DFT results

amorphous InGaZnO4 of low density (4.75 g/cm³), O atom (bonded to 2 Ga and 1 Zn; 2.70 Å from the defect) at interstitial H (charge -1; as H on metal; nearest metals Ga at 1.6 Å, Ga at 2.0 Å, Ga at 2.8 Å, Zn at 3.3 Å and In at 3.4 Å) | r2SCAN meta-GGA (remark: not checked against measurements; a learned potential made the glass; usually not the lowest form at this charge; without the cell's charged background, about 0.2 eV higher per unit of positive charge; with the core hole its sign may differ) | initial-state contribution to the O 1s binding energy shift from the average over O atoms in the defect-free film -0.27 eV | initial-state O 1s core-level shift (CLS) from the same atom's binding energy in the pristine structure -0.20 eV